## amorphous oxide with a metal composition of In:Ga:Zn = 3:2:1, Ga atom (with a share of the trapped electrons; neighbours O at 1.88, 1.92, 1.93 and 2.19 Å; nearest metal In at 2.85 Å; 1.76 Å from the defect) at an O vacancy holding one H (charge -1; as H on metal; the missing O was bonded to 1 In, 1 Ga and 1 Zn; nearest metals In at 1.7 Å, Ga at 1.8 Å, Ga at 2.7 Å, Ga at 3.1 Å and In at 3.7 Å)
r2SCAN ΔSCF results
remark: not checked against measurements; a learned potential made the glass; metals trap two of the electrons, and in HSE06 such forms are almost never as stable as charge +1; includes a lasting rearrangement of the glass; without the cell's charged background, about 0.2 eV higher per unit of positive charge
core-level Ga 2p binding-energy shift (relative to its element's mean in the defect-free film): -0.49 eV

## amorphous gallium zinc oxide with an atomic Ga:Zn ratio of 5:1, Ga atom (with a share of the trapped electrons; neighbours O at 1.86, 1.91 and 1.92 Å; nearest metal Ga at 2.49 Å; 1.53 Å from the defect) at an O vacancy (charge 0; the missing O was bonded to 3 Ga; nearest metals Ga at 1.5 Å, Ga at 1.5 Å, Ga at 2.4 Å, Ga at 2.9 Å and Ga at 3.3 Å)
HSE06 ΔSCF on r2SCAN geometries results
remark: not checked against measurements; a learned potential made the glass
core-level Ga 2p binding-energy shift (relative to its element's mean in the defect-free film): -1.01 eV

## amorphous gallium zinc oxide with an atomic Ga:Zn ratio of 2:1, Ga atom (with a share of the trapped electrons; neighbours O at 1.85, 1.89 and 1.91 Å; nearest metal Ga at 2.44 Å; 1.5 Å from the defect) at an O vacancy (charge 0; the missing O was bonded to 2 Ga and 1 Zn; nearest metals Ga at 1.2 Å, Ga at 1.5 Å, Zn at 2.7 Å, Ga at 3.5 Å and Zn at 3.6 Å)
HSE06 ΔSCF on r2SCAN geometries results
remark: not checked against measurements; a learned potential made the glass; includes a lasting rearrangement of the glass
core-level Ga 2p binding-energy shift (relative to its element's mean in the defect-free film): -0.32 eV

## amorphous oxide with a metal composition of In:Ga:Zn = 1:3:2, Ga atom (with a share of the trapped electrons; neighbours O at 1.86, 1.90, 1.91 and 2.10 Å; nearest metal In at 2.74 Å; 1.76 Å from the defect) at an O vacancy (charge 0; the missing O was bonded to 1 In and 2 Ga; nearest metals Ga at 1.8 Å, In at 1.8 Å, Ga at 2.8 Å, Ga at 3.3 Å and Zn at 3.3 Å)
LAK ΔSCF on r2SCAN geometries results
remark: not checked against measurements; a learned potential made the glass
core-level Ga 2p binding-energy shift (relative to its element's mean in the defect-free film): -0.66 eV

## Al2O3 on In0.5Ga0.5As(110), Ga atom (bonded to 1 F at 2.02 Å and 3 As at 2.43 to 2.50 Å; bonded to the added F; 1.4 Å into the In0.5Ga0.5As from the interface) at a Ga dangling bond (backed by three As) with added F (charge 0; 0.6 Å into the In0.5Ga0.5As from the interface) in a stack
HSE06 ΔSCF results
remark: atoms' shifts narrowly missed their lab check; one small model of the interface; the alloy is an ordered stand-in
core-level Ga 2p binding-energy shift (relative to the mean line inside the In0.5Ga0.5As without the defect): 0.35 eV

## amorphous Ga2O3, Ga atom (neighbours O at 1.84, 1.88, 1.96, 1.96 and 2.02 Å; nearest metal Ga at 2.97 Å; 2.41 Å from the defect) at interstitial H (charge +1; as a hydroxyl; nearest metals Ga at 2.4 Å, Ga at 2.4 Å, Ga at 2.5 Å, Ga at 2.5 Å and Ga at 2.6 Å)
LAK ΔSCF on r2SCAN geometries results
remark: not checked against measurements; a learned potential made the glass; without the cell's charged background, about 0.2 eV higher per unit of positive charge
core-level Ga 2p binding-energy shift (relative to its element's mean in the defect-free film): 0.05 eV

## amorphous oxide with a metal composition of In:Ga:Zn = 1:4:1, Ga atom (with a share of the trapped electrons; neighbours O at 1.88, 1.95 and 1.97 Å; nearest metal In at 2.91 Å; 1.35 Å from the defect) at an O vacancy with one H 2.6 Å away (charge -1; as H on metal; the missing O was bonded to 1 In and 2 Ga; the metals nearest to the vacant site are Ga at 1.4 Å, In at 1.9 Å, Ga at 2.1 Å, Zn at 3.1 Å and Ga at 3.4 Å)
r2SCAN ΔSCF results
remark: not checked against measurements; a learned potential made the glass; metals trap two of the electrons, and in HSE06 such forms are almost never as stable as charge +1; without the cell's charged background, about 0.2 eV higher per unit of positive charge
core-level Ga 2p binding-energy shift (relative to its element's mean in the defect-free film): -0.62 eV

## amorphous HfO2 on amorphous InGaZn4O7, Ga atom (bonded to 3 O at 1.81 to 1.84 Å and 1 N at 1.91 Å; bonded to the added N; 4.9 Å into the amorphous InGaZn4O7 from the interface) at N on O's site with added H (charge 0; 6.8 Å into the amorphous InGaZn4O7 from the interface) in a stack
PBEsol ΔSCF on HSE06 geometries results
remark: atoms' shifts narrowly missed their lab check; one small model of the interface
core-level Ga 2p binding-energy shift (relative to the same atom without the defect): -0.10 eV
initial-state part of the Ga 2p shift (relative to the same atom without the defect): 0.04 eV
final-state (screening) part of the Ga 2p shift (relative to the same atom without the defect): -0.14 eV

## amorphous gallium zinc oxide with an atomic Ga:Zn ratio of 1:1, nearest metal to an H on metal at interstitial H (charge -1)
HSE06 ΔSCF on r2SCAN geometries results
remark: not checked against measurements; a learned potential made the glass; without the cell's charged background, about 0.2 eV higher per unit of positive charge; some sites include a lasting rearrangement of the glass; most sites probably have a lower form
core-level Ga 2p binding-energy shift (relative to its element's mean in the defect-free film, mean over 9 sites where that is Ga): -0.29 eV
core-level Ga 2p binding-energy shift (relative to its element's mean in the defect-free film, lowest of 9 sites where that is Ga): -0.52 eV
core-level Ga 2p binding-energy shift (relative to its element's mean in the defect-free film, highest of 9 sites where that is Ga): 0.18 eV

## amorphous oxide with a metal composition of In:Ga:Zn = 2:3:1, Ga atom (neighbours O at 1.80, 1.84, 1.86 and 1.86 Å; nearest metal Ga at 2.96 Å), sample 7, generated by quenching, no defect introduced
HSE06 ΔSCF on r2SCAN geometries results
remark: not checked against measurements; a learned potential made the glass
core-level Ga 2p binding-energy shift (relative to its element's mean in the defect-free film): -0.25 eV

## amorphous In-Ga oxide (In:Ga = 1:5), Ga atom (neighbours O at 1.81, 1.89 and 1.89 Å; H at 1.59 Å; nearest metal Ga at 3.12 Å; 1.59 Å from the defect) at an O vacancy holding one H (charge +1; as H on metal; the missing O was bonded to 3 Ga; nearest metals Ga at 1.8 Å, Ga at 1.9 Å, Ga at 2.2 Å, Ga at 3.6 Å and Ga at 3.8 Å)
LAK ΔSCF on r2SCAN geometries results
remark: not checked against measurements; a learned potential made the glass; without the cell's charged background, about 0.2 eV higher per unit of positive charge
core-level Ga 2p binding-energy shift (relative to its element's mean in the defect-free film): 0.24 eV

## amorphous Al2O3/amorphous InGaZn4O7 heterostructure, Ga atom (bonded to 3 O at 1.88 to 2.06 Å and 1 Zn at 2.38 Å; 1.7 Å from the defect's centre; 2.2 Å into the amorphous InGaZn4O7 from the interface) at an O vacancy (charge 0; 1.0 Å into the amorphous InGaZn4O7 from the interface) in a stack
PBEsol ΔSCF on HSE06 geometries results
remark: atoms' shifts narrowly missed their lab check; one small model of the interface; includes a wider rearrangement of the stack; atoms move off their sites
core-level Ga 2p binding-energy shift (relative to the same atom without the defect): -0.62 eV
initial-state part of the Ga 2p shift (relative to the same atom without the defect): -0.08 eV
final-state (screening) part of the Ga 2p shift (relative to the same atom without the defect): -0.54 eV